Q: What does harmonic transition-state theory on RPBE//rev-vdW-DF2 give for MoCl5* + Si* → MoCl4* + SiCl* on Si-terminated Mo3Si(110) (remark: a lower path, on which other bonds change too, may exist)?
A: The log10 of the forward reaction rate per site in s⁻¹ at unit coverages and 200 °C is 6.0, the log10 of the forward reaction rate per site in s⁻¹ at unit coverages and 300 °C is 7.2, the log10 of the forward reaction rate per site in s⁻¹ at unit coverages and 400 °C is 8.0 and the log10 of the reverse rate coefficient in s⁻¹ per surface site at 300 °C, for unit coverages of the reacting species is 3.2.

Task: estimate the harmonic transition-state theory on r2SCAN+rVV10//rev-vdW-DF2 result for the loss of one H atom from adsorbed CH2CC to the Mo(111) surface, leaving CHCC* and H* (remark: the same calculation in rev-vdW-DF2 missed its lab check on barriers).
Answer: log10(k_1/s⁻¹), forward step, T = 200 °C 6.9, log10(k_1/s⁻¹), forward step, T = 300 °C 8.0, log10(k_1/s⁻¹), forward step, T = 400 °C 8.8 and log10 of the reverse rate coefficient in s⁻¹ per surface site at 300 °C, for unit coverages of the reacting species 5.5

Q: What does harmonic transition-state theory on RPBE//rev-vdW-DF2 give for the reaction Ni(acac)2* → Ni(CH3C(O)CC(CH3)O)(acac)* + H* on Al/Ni-terminated NiAl(110) precovered with 12.2 Al per nm² (1.64 nm² cell, acac: acetylacetonate) (remark: an adsorbed state may be short-lived; may be too fast, as any rise to the separated fragments isn't counted)?
A: The log10(k_1/s⁻¹), forward step, T = 200 °C is -0.5, the log10(k_1/s⁻¹), forward step, T = 300 °C is 2.0 and the log10(k_1/s⁻¹), forward step, T = 400 °C is 3.7.

Q: What does harmonic transition-state theory on optB88-vdW//rev-vdW-DF2 give for the reaction acac* + NH3* → Hacac* + NH2* on Ru(0001) (Hacac: acetylacetone (enol), acac: acetylacetonate) (remark: the same calculation in rev-vdW-DF2 missed its lab check on barriers; a lower minimum lies just before the saddle)?
A: The log10 of the forward reaction rate per site in s⁻¹ at unit coverages and 200 °C is 1.7, the log10 of the forward reaction rate per site in s⁻¹ at unit coverages and 300 °C is 3.5 and the log10 of the forward reaction rate per site in s⁻¹ at unit coverages and 400 °C is 4.8.

Task: estimate the harmonic transition-state theory on RPBE//rev-vdW-DF2 result for Al(CH3)ClF* → AlClF* + CH3* on Al-terminated RuAl(100) (remark: no saddle, as the path falls straight to the products).
Answer: log10(k_1/s⁻¹), forward step, T = 200 °C 3.1, log10(k_1/s⁻¹), forward step, T = 300 °C 4.9, log10(k_1/s⁻¹), forward step, T = 400 °C 6.1, log10 of the reverse rate coefficient in s⁻¹ per surface site at 300 °C, for unit coverages of the reacting species 9.8 and log10 of the reactive sticking coefficient at 300 °C -0.4

Task: estimate the harmonic transition-state theory on RPBE//rev-vdW-DF2 result for Al–CH3CH(CH2)CH3 bond scission in Al(CH3CH(CH2)CH3)2F* yielding Al(CH3CH(CH2)CH3)F* and CH3CH(CH2)CH3* on the Al/Co-terminated CoAl(110) slab (remark: an earlier saddle may be higher; no saddle was found on the path).
Answer: log10(k_1/s⁻¹), forward step, T = 200 °C 13.0, log10(k_1/s⁻¹), forward step, T = 300 °C 13.1, log10(k_1/s⁻¹), forward step, T = 400 °C 13.1, log10 of the reverse rate coefficient in s⁻¹ per surface site at 300 °C, for unit coverages of the reacting species 6.3 and log10 of the reactive sticking coefficient at 300 °C -5.1

Task: estimate the harmonic transition-state theory on r2SCAN+rVV10//rev-vdW-DF2 result for the loss of one Cl atom from adsorbed WO2Cl to the W(110) surface, leaving WO2* and Cl* (remark: the same calculation in rev-vdW-DF2 missed its lab check on barriers).
Answer: log10(k_1/s⁻¹), forward step, T = 200 °C 7.6, log10(k_1/s⁻¹), forward step, T = 300 °C 8.4, log10(k_1/s⁻¹), forward step, T = 400 °C 9.0 and log10 of the reverse rate coefficient in s⁻¹ per surface site at 300 °C, for unit coverages of the reacting species 4.3

Task: estimate the harmonic transition-state theory on r2SCAN+rVV10//rev-vdW-DF2 result for the reaction NH3* + I* → NH2* + HI* on Al/Ir-terminated IrAl(110) (remark: the same calculation in rev-vdW-DF2 missed its lab check on barriers).
Answer: log10 of the forward reaction rate per site in s⁻¹ at unit coverages and 200 °C -6.0, log10 of the forward reaction rate per site in s⁻¹ at unit coverages and 300 °C -2.9, log10 of the forward reaction rate per site in s⁻¹ at unit coverages and 400 °C -0.7 and log10 of the reverse rate coefficient in s⁻¹ per surface site at 300 °C, for unit coverages of the reacting species 11.6

Task: estimate the harmonic transition-state theory on RPBE//rev-vdW-DF2 result for SiH3CH3* → CH3* + SiH3* on Si-terminated NbSi2(10-12).
Answer: log10(k_1/s⁻¹), forward step, T = 200 °C -1.0, log10(k_1/s⁻¹), forward step, T = 300 °C 1.4, log10(k_1/s⁻¹), forward step, T = 400 °C 3.0, log10 of the reverse rate coefficient in s⁻¹ per surface site at 300 °C, for unit coverages of the reacting species -0.8 and log10 of the reactive sticking coefficient at 300 °C -14.6

Task: estimate the harmonic transition-state theory on r2SCAN+rVV10//rev-vdW-DF2 result for the reaction SiHCl2* → SiCl2* + H* on Si/Ti-terminated C54-TiSi2(131) (axes a < b < c) (remark: the same calculation in rev-vdW-DF2 missed its lab check on barriers; the barrier may be too low, as DFT didn't follow the whole path).
Answer: log10(k_1/s⁻¹), forward step, T = 200 °C 6.3, log10(k_1/s⁻¹), forward step, T = 300 °C 7.6, log10(k_1/s⁻¹), forward step, T = 400 °C 8.4 and log10 of the reverse rate coefficient in s⁻¹ per surface site at 300 °C, for unit coverages of the reacting species 3.2

Task: estimate the harmonic transition-state theory on r2SCAN+rVV10//rev-vdW-DF2 result for the reaction CH3CH2O* → CH3CHO* + H* on Ir(111) (remark: the same calculation in rev-vdW-DF2 missed its lab check on barriers).
Answer: log10(k_1/s⁻¹), forward step, T = 200 °C 12.4, log10(k_1/s⁻¹), forward step, T = 300 °C 12.5, log10(k_1/s⁻¹), forward step, T = 400 °C 12.6 and log10 of the reverse rate coefficient in s⁻¹ per surface site at 300 °C, for unit coverages of the reacting species 8.3

Task: estimate the harmonic transition-state theory on rev-vdW-DF2 result for the reaction dmap* + H2O* → Hdmap* + OH* on Cu(111) (Hdmap: 1-dimethylamino-2-propanol, dmap: 1-dimethylamino-2-propoxide) (remark: this method missed its lab check on barriers).
Answer: log10 of the forward reaction rate per site in s⁻¹ at unit coverages and 200 °C 9.1, log10 of the forward reaction rate per site in s⁻¹ at unit coverages and 300 °C 9.4, log10 of the forward reaction rate per site in s⁻¹ at unit coverages and 400 °C 9.6 and log10 of the reverse rate coefficient in s⁻¹ per surface site at 300 °C, for unit coverages of the reacting species 12.6

Q: What does harmonic transition-state theory on r2SCAN+rVV10//rev-vdW-DF2 give for surface decomposition of SiCl3I* to SiCl2I* + Cl* on the Si termination of tetragonal-phase MoSi2(112) (remark: the same calculation in rev-vdW-DF2 missed its lab check on barriers)?
A: The log10(k_1/s⁻¹), forward step, T = 200 °C is 4.0, the log10(k_1/s⁻¹), forward step, T = 300 °C is 5.6, the log10(k_1/s⁻¹), forward step, T = 400 °C is 6.8, the log10 of the reverse rate coefficient in s⁻¹ per surface site at 300 °C, for unit coverages of the reacting species is -8.6 and the log10 of the reactive sticking coefficient at 300 °C is -6.8.

Q: What does harmonic transition-state theory on rev-vdW-DF2 give for the bond-scission step SiClN(C(CH3)(NCH(CH3)2))(CH(CH3)2)(ad) → Cl(ad) + SiN(C(CH3)(NCH(CH3)2))(CH(CH3)2)(ad) on the Si-terminated (111) facet of CoSi2 (remark: this method missed its lab check on barriers; the saddle is mainly another motion than the bond's breaking)?
A: The log10(k_1/s⁻¹), forward step, T = 200 °C is 4.1, the log10(k_1/s⁻¹), forward step, T = 300 °C is 5.6, the log10(k_1/s⁻¹), forward step, T = 400 °C is 6.6 and the log10 of the reverse rate coefficient in s⁻¹ per surface site at 300 °C, for unit coverages of the reacting species is 4.0.

Task: estimate the harmonic transition-state theory on rev-vdW-DF2 result for the step in which adsorbed TiBr4 and adsorbed AlI2 react to give adsorbed AlBrI2 and adsorbed TiBr3 on Al-terminated Al3Ti(110) (remark: this method missed its lab check on barriers; the program warned about an electronic state; further bonds break past the saddle).
Answer: log10 of the forward reaction rate per site in s⁻¹ at unit coverages and 200 °C 9.6, log10 of the forward reaction rate per site in s⁻¹ at unit coverages and 300 °C 10.2, log10 of the forward reaction rate per site in s⁻¹ at unit coverages and 400 °C 10.6 and log10 of the reverse rate coefficient in s⁻¹ per surface site at 300 °C, for unit coverages of the reacting species 10.8

Task: estimate the harmonic transition-state theory on RPBE//rev-vdW-DF2 result for the reaction Ti(N(CH3)2)(NH3)(Cp)* → Ti(HN(CH3)2)(NH2)(Cp)* on N/Ti-terminated TiN(100) (remark: further bonds break past the saddle).
Answer: log10(k_1/s⁻¹), forward step, T = 200 °C 2.1, log10(k_1/s⁻¹), forward step, T = 300 °C 3.9, log10(k_1/s⁻¹), forward step, T = 400 °C 5.1 and log10 of the reverse rate coefficient in s⁻¹ at 300 °C 1.8

Q: What does harmonic transition-state theory on rev-vdW-DF2 give for splitting of CH3NH2* into CH3* + NH2* on the mixed aluminum/scandium-terminated Al3Sc(111) surface (remark: this method missed its lab check on barriers)?
A: The log10(k_1/s⁻¹), forward step, T = 200 °C is -4.6, the log10(k_1/s⁻¹), forward step, T = 300 °C is -1.5, the log10(k_1/s⁻¹), forward step, T = 400 °C is 0.8, the log10 of the reverse rate coefficient in s⁻¹ per surface site at 300 °C, for unit coverages of the reacting species is -7.4 and the log10 of the reactive sticking coefficient at 300 °C is -8.1.

Task: estimate the harmonic transition-state theory on r2SCAN+rVV10//rev-vdW-DF2 result for the reaction Mo((CH3)3CN)2(N(CH3)2)2(NH2)* → Mo((CH3)3CN)2(N(CH3)2)(NH2)* + N(CH3)2* on Mo/N-terminated β-Mo2N(001) (remark: the same calculation in rev-vdW-DF2 missed its lab check on barriers).
Answer: log10(k_1/s⁻¹), forward step, T = 200 °C 11.1, log10(k_1/s⁻¹), forward step, T = 300 °C 11.4, log10(k_1/s⁻¹), forward step, T = 400 °C 11.7 and log10 of the reverse rate coefficient in s⁻¹ per surface site at 300 °C, for unit coverages of the reacting species -5.9

Q: What does harmonic transition-state theory on RPBE//rev-vdW-DF2 give for the reaction Rh(acac)* → Rh(CH3C(O)CHC(CH2)O)* + H* on Rh(211) (acac: acetylacetonate)?
A: The log10(k_1/s⁻¹), forward step, T = 200 °C is 8.2, the log10(k_1/s⁻¹), forward step, T = 300 °C is 9.0, the log10(k_1/s⁻¹), forward step, T = 400 °C is 9.5 and the log10 of the reverse rate coefficient in s⁻¹ per surface site at 300 °C, for unit coverages of the reacting species is 6.0.

Task: estimate the harmonic transition-state theory on optB88-vdW//rev-vdW-DF2 result for the elementary step Al(N(CH3)2)Cl2* → N(CH3)2* + AlCl2* on Al3Ta(110) with Al termination (remark: the same calculation in rev-vdW-DF2 missed its lab check on barriers).
Answer: log10(k_1/s⁻¹), forward step, T = 200 °C 1.4, log10(k_1/s⁻¹), forward step, T = 300 °C 3.6, log10(k_1/s⁻¹), forward step, T = 400 °C 5.0, log10 of the reverse rate coefficient in s⁻¹ per surface site at 300 °C, for unit coverages of the reacting species 8.7 and log10 of the reactive sticking coefficient at 300 °C 0.0

Task: estimate the harmonic transition-state theory on rev-vdW-DF2 result for the reaction Ru(Cp)* + H* → Ru* + CpH* on Ru/Si-terminated CsCl-type RuSi(110) (remark: this method missed its lab check on barriers; the saddle is only one stage's, and another may be higher; DFT didn't follow the whole path).
Answer: log10 of the forward reaction rate per site in s⁻¹ at unit coverages and 200 °C -18.5, log10 of the forward reaction rate per site in s⁻¹ at unit coverages and 300 °C -13.1, log10 of the forward reaction rate per site in s⁻¹ at unit coverages and 400 °C -9.4 and log10 of the reverse rate coefficient in s⁻¹ per surface site at 300 °C, for unit coverages of the reacting species 0.7

Q: What does harmonic transition-state theory on rev-vdW-DF2 give for the reaction HCl* → Cl* + H* on Ni/Si-terminated NiSi(111) precovered with 2.6 Si per nm² (slab cell with a surface area of 1.16 nm²) (remark: this method missed its lab check on clean surfaces' barriers)?
A: The log10(k_1/s⁻¹), forward step, T = 200 °C is 10.8, the log10(k_1/s⁻¹), forward step, T = 300 °C is 10.9, the log10(k_1/s⁻¹), forward step, T = 400 °C is 11.0, the log10 of the reverse rate coefficient in s⁻¹ per surface site at 300 °C, for unit coverages of the reacting species is 0.8 and the log10 of the reactive sticking coefficient at 300 °C is -1.1.

Task: estimate the harmonic transition-state theory on RPBE//rev-vdW-DF2 result for the reaction Rh(acac)* + H* → Rh* + Hacac* on Al/Rh-terminated RhAl(110) (Hacac: acetylacetone (enol), acac: acetylacetonate) (remark: a much lower path may exist; an earlier saddle may be higher).
Answer: log10 of the forward reaction rate per site in s⁻¹ at unit coverages and 200 °C 1.0, log10 of the forward reaction rate per site in s⁻¹ at unit coverages and 300 °C 2.9, log10 of the forward reaction rate per site in s⁻¹ at unit coverages and 400 °C 4.3 and log10 of the reverse rate coefficient in s⁻¹ per surface site at 300 °C, for unit coverages of the reacting species 13.1

Q: What does harmonic transition-state theory on r2SCAN+rVV10//rev-vdW-DF2 give for the reaction CH3N(CH2)CHCHNCH3* → CH3N(CH)CHCHNCH3* + H* on Co/Si-terminated CoSi(100) (remark: the same calculation in rev-vdW-DF2 missed its lab check on barriers; the slab's lower magnetic state isn't used)?
A: The log10(k_1/s⁻¹), forward step, T = 200 °C is 8.4, the log10(k_1/s⁻¹), forward step, T = 300 °C is 9.3, the log10(k_1/s⁻¹), forward step, T = 400 °C is 10.0 and the log10 of the reverse rate coefficient in s⁻¹ per surface site at 300 °C, for unit coverages of the reacting species is 9.5.